Simulation summary

Task: estimate the MACE-MPA-0 (machine-learned potential) result for NbLaSr₂O₆ (space group P4/mmm) (remark: without LO-TO splitting).
Answer: highest zone-center phonon frequency 741 cm-1